* cubic BAs (F-43m), interstitial Si: r2SCAN meta-GGA nearest-neighbour Si–B distance, charge state 0 1.89 Å, nearest-neighbour Si–B distance, charge state -1 1.95 Å
* zinc-blende BP (F-43m), interstitial Si: DD-RSH-CAM nearest-neighbour Si–B distance, charge state 0 1.87 Å